* Mo3Co2NiSi3 [P3m1], -1% uniaxial strain along [1-100]: r2SCAN+rVV10 mean density of states in a window of roughly ±0.2 eV centred on EF 0.527 states/eV per atom, energy difference ΔE with respect to the unstrained lattice 0.417 meV/atom, σ_uniaxial (tensile > 0) -1.054 GPa
* HfMoSnS₆ (hafnium molybdenum tin sulfide) [Cm]: r2SCAN+rVV10 mean density of states in a window of roughly ±0.2 eV centred on EF 0.358 states/eV per atom
* GdNi₂P₂ (gadolinium nickel phosphide) [I4/mmm], +0.8% [100] uniaxial strain: r2SCAN mean density of states in a window of roughly ±0.2 eV centred on EF 0.310 states/eV per atom, spin polarisation in the vicinity of the Fermi level 1.17 %, highest spin moment of any atom 6.781 μB
* TaNi₆Si (tantalum nickel silicide) [P4/mmm]: r2SCAN mean density of states in a window of roughly ±0.2 eV centred on EF 0.485 states/eV per atom
* CrF₂MnO₂ [Cmmm]: rVV10 mean density of states in a window of roughly ±0.2 eV centred on EF 0.272 states/eV per atom, spin polarisation in the vicinity of the Fermi level 98.91 %, highest spin moment of any atom 3.466 μB
* NbCo2Cu3Al2 [P3m1]: TM mean density of states in a window of roughly ±0.2 eV centred on EF 0.688 states/eV per atom
* ordered Sr₀.₅Ca₀.₅MgAg₂ [Pmm2], under biaxial strain of +2.4% in the (010) plane, other dimensions fixed: PBEsol mean density of states in a window of roughly ±0.2 eV centred on EF 0.462 states/eV per atom, energy difference ΔE with respect to the unstrained lattice 7.094 meV/atom, mean in-plane stress σ∥ (positive = tensile) 1.958 GPa
* intermetallic CoCu [Amm2]: PBEsol mean density of states in a window of roughly ±0.2 eV centred on EF 0.824 states/eV per atom, spin polarisation in the vicinity of the Fermi level -57.78 %, highest spin moment of any atom 1.606 μB